Simulation summary

r²SCAN+rVV10 predicts that rhombohedral Rb3PaU3Te8 in No. 166 has a valence band edge splitting ΔEv between spin channels of 0.23 eV and an energy of the other spin channel's band edge above the conduction band minimum of 0.03 eV.

DFT-r2SCAN predicts that tetragonal CuGaSnS4 in No. 82 has a formation energy from the elements of -0.59 eV atom⁻¹.